We ran LAK on Ni1 Si4 Ta1 Ti2 (Pm) (remark: doubtful: the average over energy may be far from the value at the Fermi level itself, and can even change the other way) and found that its density of electronic states g(E) within roughly 0.2 eV on either side of the Fermi level is 0.453 states/eV per atom.

When ordered HgS0.5Se0.5 (Cm) (on the lattice of Cd2SSe) is calculated with r²SCAN, the mean nearest-neighbour distance is 2.575 Å and the average distance from the Hg site to its 4 nearest neighbors is 2.606 Å.

We ran DFT-LDA on cubic potassium bromoplatinate (+3% biaxial strain in the (001) plane) and found that its energy relative to the unstrained structure is 3.061 meV/atom and its ⟨σ_∥⟩ (tension positive) is 0.519 GPa.

When Cd1 O4 Sn3 (P4mm) is calculated with r2SCAN+D3(BJ), the direction-averaged hole mass m_h (harmonic mean) is 0.811 m₀.

When Ag3 La1 Mn2 (P6/mmm) (on the lattice of LaMn2Ni3) is calculated with GGA-PBEsol, the mean nearest-neighbour distance is 2.530 Å and the average distance from the Ag site to its 8 nearest neighbors is 2.498 Å.

When ordered Ga0.25Al0.75N (P3m1) (+0.8% uniaxial strain along [0001]) is calculated with PET-OMAD-S+D3(BJ) (machine-learned potential), the energy relative to the unstrained structure is 0.670 meV/atom and the uniaxial stress (tension positive) is 2.614 GPa.

We ran HSEsol on S3 Sn1 Sr1 (R3m) and found that its calculated bandgap energy is 0.6 eV.

When ordered W0.5Mo0.5N (Pmm2) (-1.5% uniaxial strain along [100]) is calculated with PET-OMAD-S (machine-learned potential), the volume is 10 Å^3/atom.

When Ga1 O3 Sc1 (P63/mmc) (+2% biaxial strain in the (0001) plane) is calculated with GLLB-SC, the effective mass of electrons is 0.42 m₀.

When Rh3Al (P-6m2) is calculated with LAK, the density of electronic states g(E) within roughly 0.2 eV on either side of the Fermi level is 1.117 states/eV per atom and the average band velocity magnitude at E_F is 3.166 10⁵ m/s.

When C1 Ge3 Si2 (P3m1) is calculated with GGA-PBEsol, the density of electronic states g(E) within roughly 0.2 eV on either side of the Fermi level is 0.084 states/eV per atom.

We ran GGA-PBE on InGaZnO4 (IGZO) (R3m) (-0.75% biaxial strain in the (0001) plane) and found that its lattice constant a is 3.331 Å, its c-axis lattice parameter is 26.29 Å, its mass density is 6.190 g/cm³, its mean nearest-neighbour distance is 2.005 Å, its distance from indium to the closest atom in its first coordination shell is 2.210 Å and its longest In–neighbour distance in the first coordination sphere is 2.212 Å. Experimentally, InGaZnO4 (amorphous) has a density of 5.9 g/cm³ (film, X-ray reflectivity).